[optB88-vdW] Ga1 P1 Pd5 [P4/mmm]: ΔHf = -0.51 eV/atom
[optB88-vdW] Li2 Rb2 S4 Zr1 [C222], C222 configuration, 50% heteroatomic pairs (remark: doubtful: it includes the strain energy of another functional's geometry): energy relative to the C222 ordering with 100% unlike pairs = -7.169 meV/atom
[r²SCAN] In1 N8 Sc1 Y6 [P2/m], ε_[100] = -1.6%, uniaxial: V/N = 13.9 Å3/atom
[r²SCAN] Mg2SiGeP2As2 [P1], P1 order with 50% unlike pairs: ΔHf = -0.42 eV/atom
[GGA-PBEsol] Ba1 O6 Ti2 Tl1 [Cm]: theoretical band gap Eg = 0.00 eV
[r2SCAN+D4] delafossite LaCuO2 [R-3m], +0.8% biaxial strain in the (10-10) plane: E_strain = 1.371 meV/atom, mean biaxial stress (tension positive) = 1.522 GPa
[HSE] alpha-zinc phosphide: theoretical band gap Eg = 1.16 eV; vs experiment: band gap 1.5 eV (300 K, direct)
[WC] As2 O2 Se1 [I4/mmm]: DOS near EF (about ±0.2 eV) = 0.064 states/eV per atom
[GGA-PBEsol] NbFeIrNi [Pmmm], -4.5% biaxial strain in the (001) plane: DOS near EF (about ±0.2 eV) = 0.808 states/eV per atom, avg. Fermi velocity vF = 3.214 10⁵ m/s, spin polarization ratio near the Fermi energy = -16.02 %, maximum local spin moment = 1.172 Bohr magnetons, MAE (positive for easy axis) = 0.105 meV/atom, Ku = 1.359 MJ/m³
[r²SCAN] O6 Ru1 Sr2 Ti1 [P4/mmm], P4/mmm configuration, 33% heteroatomic pairs: mass per unit volume = 5.831 g/cc, mean nearest-neighbor separation = 2.105 Å
[r2SCAN+rVV10] Mo1 Sn3 Te8 [P3m1] (remark: doubtful: it relaxed to a cell whose proportions differ from the given one's by over 8%): total magnetic moment per atom = 0.02 μ_B/atom
[HSE] As1 Mg1 Ni1 [F-43m]: ΔHf = -0.50 eV/atom